First-principles data

At the r2SCAN level, the (1 1 2) face of Mg2CdAs2 (I4_1/acd) shows an ionization potential of 4.42 eV.

According to r2SCAN, the (1 0 1) face of Rb2SnTe4 (Pnma) has an ionization potential of 4.30 eV.

At the r2SCAN level, the (0 0 1) face of ordered Mg0.5Zn0.5Br2 (P2/m) shows an ionization potential of 7.52 eV.

At the r2SCAN+rVV10 level, the (100) surface of TaSb3O8 (P-1) shows an ionization potential of 5.23 eV.

According to r2SCAN, the (0 1 0) face of osarsite (OsAsS) has an ionization potential of 5.07 eV.

According to r2SCAN, the (1 2 0) face of FeAl4N5 (I-4) has an ionization potential of 5.13 eV.

At the r2SCAN+rVV10 level, the (1 0 1) face of α-silver antimony sulfide (C2/c) shows an ionization potential of 5.17 eV.

According to r2SCAN+rVV10, the (010) surface of Rb2BrCl5 (P21/m) has an ionization potential of 6.66 eV.

At the r2SCAN level, the (0 0 1) face of HfGeS3 (Pnma) shows an ionization potential of 5.87 eV.

At the r2SCAN+rVV10 level, the (1 0 0) face of beta-NaFeO2-type magnesium silicon nitride shows an ionization potential of 4.94 eV.

According to r2SCAN, the (01-12) face of Cu3GaAl2O6 (P-3m1) has an ionization potential of 4.79 eV.

At the r2SCAN level, the (1 0 0) face of B2AsP (I-42d) shows an ionization potential of 5.26 eV.

At the r2SCAN+rVV10 level, the (0001) face of ilmenite TiSnO3 shows an ionization potential of 4.93 eV.